RPBE predicts that BH3/W(110), clean surface (non-dissociative adsorption, θ = 0.88 nm⁻²) (remark: the same calculation in r2SCAN+rVV10 missed its lab check) has an E_ads (vs. ½ B2H6) of -1.73 eV.
scalar-relativistic r2SCAN gives an isolated pair of neutral N and Si atoms (lowest electronic state found, the interaction energy over the bare nuclei's repulsion) (remark: not checked against measurements; the basis may hold a barely bound electron too tightly) a screening function φ(0.15 Å) of 0.413.
r2SCAN+rVV10 gives a vacuum-separated HfO2 (111) slab containing 5 cation planes and constructed from the non-centrosymmetric orthorhombic structure (space group Pca2_1) (polar c axis, -3% in-plane biaxial strain, unpassivated, face labels refer to the polarization before relaxation) (remark: not checked against measurements; the film left that phase as it relaxed, and what it became depends on the search) an ECoN in cation layer 1 (numbered from the positive face of the polarization) of 6.6, an ECoN in cation layer 2 (numbered from the positive face of the polarization) of 7.2, an ECoN in cation layer 3 (numbered from the positive face of the polarization) of 7.0, an ECoN in cation layer 4 (numbered from the positive face of the polarization) of 7.2 and an ECoN in cation layer 5 (numbered from the positive face of the polarization) of 6.6.
HSE06 + transition-state theory with r2SCAN prefactors gives interstitial H in amorphous In-Zn oxide (In:Zn = 5:1) (mean over sites) (remark: a learned potential made the glass; not checked against measurements; in r2SCAN it would probably ionise first at most sites; a larger cell would probably lower r2SCAN's barrier at some sites) a log10 of the hop rate (s⁻¹) for the lowest-barrier H jump between metal atoms, charge state -1, 100 °C of 1.8, a log10 of the hop rate (s⁻¹) for the lowest-barrier H jump between metal atoms, charge state -1, 250 °C of 5.0 and a log10 of the hop rate (s⁻¹) for the lowest-barrier H jump between metal atoms, charge state -1, 400 °C of 6.8.
hybrid DFT (HSE06) predicts that interstitial H near the interface of amorphous Al2O3 on amorphous In3GaZn2O8 (0.5 Å into the amorphous In3GaZn2O8 from interface 1, bonded to 1 O at charge +1, bonded to 1 Ga + 1 Zn at charge -1) (remark: one site in one model; this method missed its lab check) has a one third of the trace of the 1H hyperfine tensor A, atom with the most spin, charge state 0 of 1375.6 MHz.
harmonic transition-state theory on rev-vdW-DF2 predicts that the reaction Al(CH3)2F* → Al(CH3)2* + F* on Mo(321) (remark: this method missed its lab check on barriers) has a log10 of the forward rate constant in s⁻¹ at 200 °C of 11.5, a log10 of the forward rate constant in s⁻¹ at 300 °C of 11.8, a log10 of the forward rate constant in s⁻¹ at 400 °C of 12.0, a 300 °C reverse rate constant per site at unit coverages, log10(k/s⁻¹) of 8.1 and a log10 of the probability of reaction per surface impingement from the gas at 300 °C of 0.0.
r2SCAN+rVV10 gives 1,3-dimethylimidazol-2-ylidene adsorbed on hydroxylated anatase TiO2(001), with 4.7 terminal OH per nm² (non-dissociative adsorption, θ = 0.78 nm⁻²) (remark: the real surface's reconstruction is left out; at best metastable, as a reacted form is lower in r2SCAN+rVV10) a shortest bond from adsorbate C to surface Ti of 2.29 angstrom and a largest adsorption-induced change in C-N bond length of 0.011 angstrom.
ωB97M-V//ωB97X-D3(BJ) gives gaseous Ta(NtBu)(NEt2) (name: (tert-butylimido)(diethylamido)tantalum) a Ta 5d weight in the excess-electron MO of the relaxed anion of 90 %, a Ta 6s weight in the excess-electron MO of the relaxed anion of 6 % and a r_rms (added-electron orbital, anion at its optimized geometry) of 1.5 angstrom.
DFT-PBEsol gives the Mo_6 cluster on fluorinated α-Al2O3(0001) (15.3 bridging F/nm²) (most stable cluster geometry obtained, surface reaction not included) (remark: the same calculation in r2SCAN+rVV10 missed its lab check) an energy released per atom when isolated adatoms aggregate into the cluster (positive if exothermic) of 3.83 eV, an energy per atom relative to the bulk metal of 3.28 eV, an average binding energy per atom of the supported cluster, free-atom reference (positive = bound) of 3.84 eV, an E_frag (4 + 2 atoms, fragments adsorbed) of 5.97 eV and an E_frag (3 + 3 atoms, fragments adsorbed) of 7.80 eV.
r2SCAN+rVV10 predicts that SiMe3(NMe2) adsorbed on Ge(100)-(2×1), with one H on each dimer atom (coverage 0.78 per nm², intact) has an E_def(surface) of 0.00 eV, a molecular deformation energy on adsorption of 0.02 eV, an adsorbate-surface interaction energy E_int at the adsorbed geometry of -0.49 eV and a nonlocal vdW term of the adsorption energy of -0.35 eV.
optB88-vdW//r2SCAN+rVV10 predicts that the reaction Hf(OtBu)4 → C16H35HfO4* + H* (by C-H scission; Hf(OtBu)4 = tetrakis(tert-butoxo)hafnium) at a full inhibitor layer of (dimethylamino)trimethylsilane (bound by SiMe3(NMe2) → SiC5H14N* + ½ H2; 1.9 per nm²) on clean Ru(0001) (1.57 nm² periodic slab model) (remark: not checked against measurements; the inhibitors move aside, over an unknown barrier) has a reaction energy to the adsorbed products, relative to the separated reactants of -0.45 eV.
hybrid DFT (HSE06) gives a regular Si-Si bond near the interface of SiO2 on Si(001) (model 3) (1.6 Å into the Si from interface 1, at a site bonded to 1 O + 3 Si) (remark: one site in one model; one charge is only metastable; this method missed its lab check; includes rebonding) a mass-weighted distortion ΔQ (+2/+1) of 6.3 amu^½ Å.